Calculated properties

## ZrBeB (P-6m2)
DFT-PBE results
density: 5.24 g/cm³
cohesive energy: 5.99 eV/atom
states at Fermi level: 0.38 per eV per atom

## LiLa4NiO8 (Cmmm)
r²SCAN+U results
density: 6.85 g/cm³
energy above competing phases: -38 meV/atom